First-principles data

Formula; System; Theory; Remark; Result
a-Si3N4 slab terminated by NH2 (4.3 nm⁻²) and NH (4.3 nm⁻²); "reaction hexyne → C6H10* (in which the surface's Si-N bond parts; hexyne = 3-hexyne), simulation cell cross-section 1.16 nm²"; r2SCAN+rVV10; "this method missed its lab check on barriers; its edge-sharing tetrahedra may be unusually reactive; one patch of a glass that a learned potential made; the adsorbed and transition states count from slightly different forms of the surface; the reference surface relaxed to a lower form; the slab has a lower form; the surface rearranged as it relaxed"; activation barrier (from the adsorbed state) 2.00 eV
clean germanium (001) 2×1 surface under an equibiaxial in-plane strain of +1.5%; reaction SiH3CH3(g) → SiH2CH3* + H* (dissociative adsorption) at the two atoms of one dimer (bare Ge and bare Ge), periodic surface cell, 2.64 nm²; HSE06-D3(BJ)//r2SCAN+rVV10; r2SCAN+rVV10 missed its lab check on barriers; "activation barrier (from the adsorbed state) 0.70 eV; transition-state energy (relative to the separated reactants) 0.06 eV; reverse barrier 1.74 eV; overall barrier (largest rise from any state to a later one) 0.70 eV"
hydroxylated monoclinic ZrO2(-111) with 4.5 bridging OH nm⁻²; reaction O-H* + MoOF4 → O-MoF4(OH)*, simulation cell cross-section 1.33 nm²; rev-vdW-DF2//r2SCAN+rVV10; "r2SCAN+rVV10 missed its lab check on barriers; includes a rearrangement of the surface; other bonds change too"; activation barrier (from the adsorbed state) 1.51 eV
non-crystalline SiO2 with 4.1 surface OH per nm²; "reaction O-H* + O-Ru(C5H5)* → (O)2Ru* + CpH (later ligand exchange; following O-H* + RuCp2 → O-Ru(C5H5)* + CpH; the grafted Ru is bonded to one O and one OH of the surface), periodic surface cell, 1.45 nm²"; r2SCAN+rVV10; "this method missed its lab check on barriers; a spin crossing wasn't calculated; may be largely strain; one patch of a glass that a learned potential made"; "activation barrier 1.03 eV; reverse barrier (from the adsorbed products) 0.29 eV; overall barrier (largest rise from any state to a later one, desorption included) 3.63 eV"
Si(100)-(2×1) surface with every surface dimer terminated by one H per atom; "etch step H2O2(g) → H2O (near the surface, with no covalent bond to it) + O (on the site's own Si and its neighbour Si), with the surface's Si-Si parted (the first reaction of H2O2 near the Si-Si back bond of (*O)(*Si)(*SiH)SiH; O inserted in one of its back bonds), 1.18 nm^2 surface supercell"; HSE06-D3(BJ)//r2SCAN+rVV10 with a CCSD(T) cluster correction; "r2SCAN+rVV10 missed its lab check on barriers; another bond may react more easily"; "activation barrier (from the adsorbed state) 0.93 eV; transition-state energy (relative to the separated reactants) 0.61 eV; reverse barrier 6.57 eV; overall barrier (largest rise from any state to a later one) 0.93 eV"
methylated silica glass (SiCOH) with equal numbers of methyl groups and Si atoms (simulation cell Si22C22O33H66); reaction Si-O + HBr → Si-Br + H-O of one molecule with one Si-O bond, at the bond giving the lowest saddle point located; rev-vdW-DF2 on r2SCAN+rVV10 geometries; "barely checked against measurements; the glass is a bond-switching model; probably about 0.2 eV too low, to judge by coupled cluster on molecules"; activation barrier (from the molecule's lowest state beside the bond) 1.19 eV
otherwise hydrogen-terminated Si(001) 2x1 surface; reaction SiH3CH3(g) → SiH2CH3* + H* (dissociative adsorption) at the two atoms of one dimer (bare Ge and bare Ge), periodic surface cell, 2.36 nm²; r2SCAN+rVV10; this method missed its lab check on barriers; "activation barrier (from the adsorbed state) 0.51 eV; transition-state energy (relative to the separated reactants) 0.05 eV; reverse barrier 1.93 eV; overall barrier (largest rise from any state to a later one) 0.51 eV"
clean Si0.25Ge0.75(001)-(2×1), coherently strained to the Si lattice constant (−3.0%); reaction SiH2Cl2(g) → SiHCl2* + H* (dissociative adsorption) at the two atoms of one dimer (bare Si and bare Si), periodic surface cell, 2.36 nm²; RPBE//r2SCAN+rVV10; "r2SCAN+rVV10 missed its lab check on barriers; one random arrangement of the alloy"; "activation barrier (from the adsorbed state) 0.29 eV; transition-state energy (relative to the separated reactants) 0.45 eV; reverse barrier 1.98 eV; overall barrier (largest rise from any state to a later one) 0.45 eV"